DFT results

compound  symmetry  system  functional  total magnetic moment per atom [Bohr magnetons per atom]
AuRuMn₂Sb₂  P4̄m2, no. 115  uniaxial [110] strain of +3%  rMS-RPBEl  1.3
MnCr₂ZrO₈  Cm, no. 8  constrained to the TiCr₂MnO₈ lattice  DFT (PBEsol)  0.6